According to r2SCAN, Si5C3 [Cm] (-0.8% biaxial strain in the (001) plane) has a lattice parameter a of 10.64 Å, a lattice parameter b of 3.197 Å, a cell parameter along the c axis of 5.967 Å, a ρ of 2.921 g/cm^3, an avg. NN distance r_NN of 1.854 Å and a shortest Si–neighbor distance in the first coordination shell of 1.867 Å.